Ge3Si (space group I-42d), (110) surface, 15.9 Å film, hydrogen-capped | HSE06 | calculated lowest direct bandgap: 1.429 eV | surface energy γ relative to the bulk crystal and gas-phase H₂: 0.267 J/m2
AuSiY (space group P6₃mc, No. 186), neutral vacancy on the Au sublattice, 24-atom host supercell, chemical potentials taken from the elemental phases | r2SCAN | E_f: 2.1 eV